Compound, Symmetry, Functional, Computed bandgap [eV]
tetragonal Bi2Sr4O, I4/mmm, HSE06, 1.4